DFT results

Task: estimate the r2SCAN result for the (110) facet of tetragonal Ni3Ga2Al (P4/mmm, tetragonal) (8.1 Å thick).
Answer: workfunction 4.8 eV

Task: estimate the r2SCAN result for the (001) surface of BaPtAl2 (Cmcm) (11.0 Å film).
Answer: workfunction 3.3 eV